Simulation summary

| Compound | Space group | Functional | Result |
|---|---|---|---|
| rhombohedral Cr3RhTe8 | R-3m | r2SCAN+rVV10 | mean Bader charge (Cr) 0.92 e; mean Bader charge (Rh) -0.15 e; mean Bader charge (Te) -0.33 e |
| tetragonal La2IrInC | P4/mmm | r2SCAN meta-GGA | mean Bader charge (La) 1.49 e; mean Bader charge (Ir) -0.72 e; mean Bader charge (In) -0.98 e; mean Bader charge (C) -1.27 e |
| orthorhombic Rb2TeSe2 | Cmc21 | r2SCAN+rVV10 | mean Bader charge (Rb) 0.79 e; mean Bader charge (Te) 0.16 e; mean Bader charge (Se) -0.87 e |
| tetragonal CaInSe2 | P4/mmm | r2SCAN+rVV10 | mean Bader charge (Ca) 1.50 e; mean Bader charge (In) 0.87 e; mean Bader charge (Se) -1.19 e |
| Tl5I2Cl3 | C2/m | r2SCAN+rVV10 | mean Bader charge (Tl) 0.67 e; mean Bader charge (I) -0.60 e; mean Bader charge (Cl) -0.72 e |
| trigonal Rb3SrNp2O9 | P3m1 | r2SCAN+U | mean Bader charge (Rb) 0.86 e; mean Bader charge (Sr) 1.64 e; mean Bader charge (Np) 2.86 e; mean Bader charge (O) -1.10 e |
| orthorhombic HfCo | Immm | r2SCAN meta-GGA | mean Bader charge (Hf) 1.39 e; mean Bader charge (Co) -1.39 e |
| Zr2GeC MAX phase | - | r2SCAN meta-GGA | mean Bader charge (Zr) 1.68 e; mean Bader charge (Ge) -1.17 e; mean Bader charge (C) -2.18 e |